Computed values

triclinic C₉H₇N₃ (P1̄) was studied in r2SCAN+rVV10 shifted to the HSE06 gap, where its index of refraction at 31° to the a-axis for a wavelength of 589 nm equals 1.53, its refractive index n for 589 nm light polarised at 52° to the c axis equals 1.94 and its principal refractive index at 589 nm (30° from b) equals 2.80.

Within r2SCAN meta-GGA, cubic Pt₂B (Fm3̄m) is found to have a volume per atom of 12.9 A^3/atom.

YSc2MgRh4 (R-3m) was studied in r2SCAN meta-GGA, where its magnesium electric field gradient (Vzz) equals -0.23 ×10²¹ V/m², its quadrupole asymmetry parameter for magnesium equals 0.00, its absolute value of eQV_zz/h at the magnesium nucleus equals 1.12 MHz and its frequency of the uppermost Mg NQR line equals 0.336 MHz.

Within r2SCAN meta-GGA, orthorhombic KYbMo₂O₈ (Pbcn) is found to have a calculated band gap of 0.80 eV.

Within r2SCAN meta-GGA, orthorhombic MgSe₂ (Pnnm) is found to have a first-order pressure coefficient of the electronic gap of 11.4 meV/GPa, a calculated volumetric deformation potential of the energy gap of -0.60 eV, a calculated direct-gap volume deformation potential aV of 0.92 eV and a bulk modulus of 52.7 GPa.

Within r2SCAN+SOC, Mg3Sb2 (C2/m) is found to have a VB spin splitting of 0.00 meV, a k-linear spin-splitting coefficient of the valence band of 0.00 eV Å, a conduction band spin-splitting energy of 0.00 meV and a conduction band spin splitting parameter αc of 0.00 eV Å.

Within r2SCAN+rVV10, triclinic C₁₉H₁₄F₃N₃ (P1̄) is found to have a volume per atom of 9.3 A^3/atom.

Within r2SCAN meta-GGA, MnNi4 (I4/m) is found to have an ε′(633 nm) of -10 and an imaginary dielectric function ε2(633 nm) of 24.